| crystal | case | theory | remark | C–O bond length [Å] | C–Co bond length [Å] | carbon–oxygen bond distance to the surface [Å] | height relative to the topmost heavy atom of the surface before adsorption [Å] |
|---|---|---|---|---|---|---|---|
| dried non-crystalline SiO2 with strained, surface-exposed Si and free OH at an areal density of 1.4 nm⁻² | C atom (in C7H5CoO2; bonded to O and Co, and to O of the surface) of reacted CoCp(CO)2 (inserted into a surface Si-O bond), coverage 0.69 per nm² | r2SCAN+rVV10 | one small patch, and a learned potential made the glass; the surface is metastable, as it has a lower form; other products may be lower | 1.21 | 1.89 | 1.37 | -0.7 |